Calculated properties

At the OFR2 level, Ag5SF4 [I4/m] shows an average DOS within approximately ±0.2 eV of the Fermi level of 0.468 states/eV per atom.